{"compound": "gas-phase EI fragmentation pathway SeO2Cl2 + e⁻ → SeO2Cl + Cl⁺ + 2e⁻", "method": "PBE0-D3(BJ)//ωB97X-D3(BJ)", "remark": "not checked against measurements", "thermochemical threshold energy at 0 K [eV]": 14.97}
{"compound": "the gas-phase ion-pair formation e⁻ + BHBr2 → BBr2⁺ + H⁻ + e⁻", "method": "CCSD(T)//ωB97X-D3(BJ)", "remark": "not checked against measurements", "thermochemical threshold energy at 0 K [eV]": 10.79}
{"compound": "gas-phase ion-pair formation e⁻ + BCl(NMe3) → B(NMe3)⁺ + Cl⁻ + e⁻", "method": "B2GP-PLYP-D3(BJ)//ωB97X-D3(BJ)", "remark": "not checked against measurements", "thermochemical threshold energy at 0 K [eV]": 6.43}
{"compound": "gas-phase dissociative electron attachment e⁻ + SiMe3(nBu) → SiMe3⁻ + nBu", "method": "PBE0-D3(BJ)//ωB97X-D3(BJ)", "remark": "not checked against measurements", "thermochemical threshold energy at 0 K [eV]": 2.91}
{"compound": "process e⁻ + W(PF3)3 → W(PF3)2⁻ + PF3 (DEA, gas phase)", "method": "B2GP-PLYP-D3(BJ)//ωB97X-D3(BJ)", "remark": "not checked against measurements", "thermochemical threshold energy at 0 K [eV]": 1.03}
{"compound": "the gas-phase ion-pair formation e⁻ + GeCl2I → GeCl2⁺ + I⁻ + e⁻", "method": "r2SCAN-D4//ωB97X-D3(BJ)", "remark": "not checked against measurements", "thermochemical threshold energy at 0 K [eV]": 7.98}
{"compound": "gas-phase dissociative ionization e⁻ + NbMe3 → NbMe2 + CH3⁺ + 2 e⁻", "method": "ωB97M-V//ωB97X-D3(BJ)", "remark": "not checked against measurements", "thermochemical threshold energy at 0 K [eV]": 12.53}
{"compound": "gas-phase EI fragmentation pathway RuOF + e⁻ → RuO + F⁺ + 2e⁻", "method": "CCSD(T)//ωB97X-D3(BJ)", "remark": "not checked against measurements; some of this molecule's thresholds have a large triples correction; a ground state's spin is unsure", "thermochemical threshold energy at 0 K [eV]": 22.16}